Calculated properties

PBE0-D3(BJ) gives the gas-phase reaction Co(iPr-amd)2 → Co(iPr-amd)(CH3) + CH3CH(CH3)NC(CH3)NCHCH3 (iPr-amd: N,N'-diisopropylacetamidinate) (remark: the same calculation in ωB97M-V missed its lab check on main-group barriers; the saddle lies below the separated products) a single-step activation enthalpy at 298 K of 209.0 kJ mol⁻¹ and a S(TS) − S(reactants) at 298 K and 1 bar, single step of -24 J/(mol K). PBE0-D3(BJ)//ωB97X-D3(BJ) predicts that the gas-phase abstraction Cu(iPr-amd) + CH3 → Cu(CH3CH(CH3)NC(CH2)NCH(CH3)CH3) + CH4 (iPr-amd: N,N'-diisopropylacetamidinate) (remark: the same calculation in ωB97M-V missed its lab check on activation energies) has an enthalpy of activation at 298 K (doublet pathway, from separated reactants) of 25.9 kJ mol⁻¹. ωB97M-V//PBE0-D3(BJ) predicts that the gas-phase reaction Se(tBu)2 → SeH(tBu) + Me2C=CH2 (remark: not checked against measurements) has a single-step enthalpy barrier at 298 K of 228.9 kJ mol⁻¹, a one-step activation free energy at 298 K and 1 bar of 220 kJ mol⁻¹, a one-step activation free energy at 500 K and 1 bar of 215 kJ mol⁻¹ and a one-step activation free energy at 700 K and 1 bar of 211 kJ mol⁻¹. PW6B95-D3(BJ)//ωB97X-D3(BJ) predicts that the gas-phase ligand exchange ScCl3 + SiH2I2 → ScCl2I + SiH2ClI (remark: not checked against measurements) has a 298 K activation enthalpy for the singlet channel measured from the separated-reactant asymptote of 3.3 kJ mol⁻¹. r²SCAN-D4//PBE0-D3(BJ) gives the gas-phase reaction SnMe3(OiPr) → SnMe3(OH) + propene (remark: not checked against measurements) a single-step enthalpy barrier at 298 K of 238.1 kJ mol⁻¹. PBE0-D3(BJ) gives the gas-phase reaction Zn(NEt2)2 + NH3 → Zn(NH2)(NEt2) + HNEt2 (remark: not checked against measurements; the saddle lies below the separated products; the barrier from the reactants' complex may be much higher) a single-step enthalpy barrier at 298 K from separated reactants of -0.2 kJ mol⁻¹ and a ΔS^‡ of the elementary step at 298 K and 1 bar, vs. separated reactants of -158 J/(mol K). ωB97M(2)//PBE0-D3(BJ) gives the gas-phase reaction SbH2(NHMe) → SbH + MeNH2 (remark: not checked against measurements; the products need a change of spin) a single-step enthalpy barrier at 298 K of 180.8 kJ mol⁻¹. ωB97M(2)//PBE0-D3(BJ) predicts that the gas-phase reaction PCl3 + H2O → PCl2(OH) + HCl (remark: not checked against measurements; the barrier from the reactants' complex may be much higher) has a single-step enthalpy barrier at 298 K from separated reactants of 182.8 kJ mol⁻¹. PBE0-D3(BJ)//ωB97X-D3(BJ) predicts that the gas-phase ligand-exchange reaction SiHCl3 + SiH3N(CH3)2 → SiHCl2N(CH3)2 + SiH3Cl (remark: not checked against measurements; part of the path wasn't followed, so the barrier may be higher) has a 298 K activation enthalpy for the singlet channel measured from the separated-reactant asymptote of 41.5 kJ mol⁻¹. PW6B95-D3(BJ)//ωB97X-D3(BJ) predicts that the gas-phase oxygen atom transfer reaction OsO4 + CO → OsO3 + CO2 (remark: the same calculation in ωB97M-V missed its lab check on activation energies; spin-contaminated) has a 298 K activation enthalpy for the singlet channel measured from the separated-reactant asymptote of 149.2 kJ mol⁻¹. PW6B95-D3(BJ)//ωB97X-D3(BJ) predicts that the gas-phase reaction MoO2Br2 + Si(NH2)(OSiH3)3 → MoO2(NH2)Br + SiBr(OSiH3)3 (second reactant: a molecular model of an amino group on oxide; surface modeled: silicon oxynitride) (remark: not checked against measurements; the saddle lies below the separated products; another of the model's groups binds in the highest saddle, which may lie too low) has a 298 K activation enthalpy for the singlet channel measured from the separated-reactant asymptote of 9.9 kJ mol⁻¹. ωB97M(2)//PBE0-D3(BJ) predicts that the gas-phase reaction P(OEt)3 → PH(OEt)2 + MeCHO (remark: not checked against measurements) has a single-step enthalpy barrier at 298 K of 262.1 kJ mol⁻¹. ωB97M-V//PBE0-D3(BJ) gives the gas-phase reaction Sr(NMe2)2 → SrH(NMe2) + MeN=CH2 (remark: not checked against measurements; the saddle lies below the separated products) a single-step enthalpy barrier at 298 K of 89.3 kJ mol⁻¹, a one-step activation free energy at 298 K and 1 bar of 88 kJ mol⁻¹, a one-step activation free energy at 500 K and 1 bar of 87 kJ mol⁻¹ and a one-step activation free energy at 700 K and 1 bar of 85 kJ mol⁻¹. ωB97M(2)//PBE0-D3(BJ) predicts that the gas-phase reaction Al(iPr)3 + HF → Al(iPr)2F + C3H8 (remark: not checked against measurements; the reactants first form a complex; the barrier from the reactants' complex may be much higher) has a single-step enthalpy barrier at 298 K from separated reactants of -23.9 kJ mol⁻¹. ωB97M(2)//PBE0-D3(BJ) gives the gas-phase reaction SnMe(NMe2)3 + H2O → SnMe(NMe2)2(OH) + HNMe2 (remark: not checked against measurements; the barrier from the reactants' complex may be much higher) a single-step enthalpy barrier at 298 K from separated reactants of 1.9 kJ mol⁻¹. r²SCAN-D4//ωB97X-D3(BJ) gives the gas-phase protolysis NiCp2 + N2H4 → Ni(NH2NH)Cp + CpH (remark: the same calculation in ωB97M-V missed its lab check on activation energies) an enthalpic barrier at 298 K from infinitely separated reactants along the triplet reaction path of 112.7 kJ mol⁻¹. PW6B95-D3(BJ)//ωB97X-D3(BJ) gives the gas-phase abstraction SiH(CH3)3 + OH → SiH(CH2)(CH3)2 + H2O (remark: the same calculation in ωB97M-V missed its lab check on activation energies) an enthalpy of activation at 298 K (doublet pathway, from separated reactants) of -9.2 kJ mol⁻¹. PBE0-D3(BJ)//ωB97X-D3(BJ) gives the gas-phase addition reaction of MoOCl4 with N2H4 giving Mo(NH2NH)(OH)Cl4 (remark: not checked against measurements) a 298 K activation enthalpy for the singlet channel measured from the separated-reactant asymptote of 33.3 kJ mol⁻¹. r²SCAN-D4//PBE0-D3(BJ) predicts that the gas-phase reaction BiH2(CF3) → BiH + CHF3 (remark: not checked against measurements; the products need a change of spin) has a single-step enthalpy barrier at 298 K of 156.8 kJ mol⁻¹. CCSD(T)//ωB97X-D3(BJ) gives the gas-phase abstraction ZrCl4 + H → ZrCl3 + HCl (remark: the same calculation in ωB97M-V missed its lab check on activation energies; its basis overbinds saddles with such heavy atoms, so the barrier is probably too low) an enthalpy of activation at 298 K (doublet pathway, from separated reactants) of 48.2 kJ mol⁻¹. r²SCAN-D4//ωB97X-D3(BJ) gives the gas-phase reaction MoOF4 + HOSiH2OSiH2OH → MoO(OSiH2OSiH2OH)F3 + HF (path: proton relay through the neighboring OH; second reactant: a molecular model of a pair of neighbouring silanols; surface modeled: silica) (remark: not checked against measurements; the direct proton transfer may be lower) a 298 K activation enthalpy for the singlet channel measured from the separated-reactant asymptote of -19.9 kJ mol⁻¹. CCSD(T)//PBE0-D3(BJ) gives the gas-phase reaction AlMe3 + H2S → AlMe2(SH) + CH4 (remark: not checked against measurements; the barrier from the reactants' complex may be much higher) a single-step enthalpy barrier at 298 K from separated reactants of 23.0 kJ mol⁻¹. r²SCAN-D4//ωB97X-D3(BJ) gives the gas-phase addition MoO2(acac)2 + H2O → MoO(acac)2(OH)2 (acac: acetylacetonate) (remark: not checked against measurements) a 298 K activation enthalpy for the singlet channel measured from the separated-reactant asymptote of 85.1 kJ mol⁻¹. ωB97M(2)//PBE0-D3(BJ) gives the gas-phase reaction SnH3Et → SnH4 + C2H4 (remark: not checked against measurements) a single-step enthalpy barrier at 298 K of 358.5 kJ mol⁻¹. PBE0-D3(BJ)//ωB97X-D3(BJ) predicts that the reaction of SiH3Cl with SiH4 to form Si2H6 and HCl in the gas phase (remark: not checked against measurements) has a 298 K activation enthalpy for the singlet channel measured from the separated-reactant asymptote of 214.9 kJ mol⁻¹. ωB97M-V//ωB97X-D3(BJ) predicts that the gas-phase ligand exchange Ni(tmeda)Cl2 + Si2H6 → NiH(tmeda)Cl + SiH3SiH2Cl (tmeda: tetramethylethylenediamine) (remark: not checked against measurements; the saddle lies below the separated products) has an enthalpic barrier at 298 K from infinitely separated reactants along the triplet reaction path of 77.3 kJ mol⁻¹. r²SCAN-D4//ωB97X-D3(BJ) predicts that the gas-phase protolysis Rh(Me-amd)(CO)2 + HCl → RhCl(CO)2 + HMe-amd (HMe-amd: N,N'-dimethylacetamidine, Me-amd: N,N'-dimethylacetamidinate) (remark: the same calculation in ωB97M-V missed its lab check on activation energies; the saddle lies below the separated products) has a 298 K activation enthalpy for the singlet channel measured from the separated-reactant asymptote of -26.8 kJ mol⁻¹. PW6B95-D3(BJ)//ωB97X-D3(BJ) predicts that the formation of Zn(CH3CH)(C2H5) and H2O from Zn(C2H5)2 and OH via gas-phase abstraction (remark: the same calculation in ωB97M-V missed its lab check on activation energies) has an enthalpy of activation at 298 K (doublet pathway, from separated reactants) of -53.3 kJ mol⁻¹. PBE0-D3(BJ)//ωB97X-D3(BJ) predicts that the gas-phase reaction Al(CH3CH(CH3)O)(CH3)2 + SiCl(OSiH3)3 → Al(CH3)2Cl + Si(OSiH3)3(OCH(CH3)2) (second reactant: a molecular model of a chloride; surface modeled: silica) (remark: not checked against measurements) has a 298 K activation enthalpy for the singlet channel measured from the separated-reactant asymptote of -33.0 kJ mol⁻¹. ωB97M(2)//PBE0-D3(BJ) predicts that the gas-phase reaction WO2I2 + H2 → WO2HI + HI (remark: not checked against measurements) has a single-step enthalpy barrier at 298 K from separated reactants of 152.3 kJ mol⁻¹. rev-vdW-DF2//PBE0-D3(BJ) predicts that the gas-phase reaction SiH3CH3 → SiHCH3 + H2 (remark: the same calculation in ωB97M-V missed its lab check on main-group barriers) has a single-step activation enthalpy at 298 K of 226.5 kJ mol⁻¹. ωB97M(2)//PBE0-D3(BJ) gives the gas-phase reaction Si(CH3)3(N(C(CH3)(NCH3))(CH3)) → Si(CH2)(CH3)(N(C(CH3)(NCH3))(CH3)) + CH4 (remark: the same calculation in ωB97M-V missed its lab check on main-group barriers) a single-step activation enthalpy at 298 K of 329.9 kJ mol⁻¹.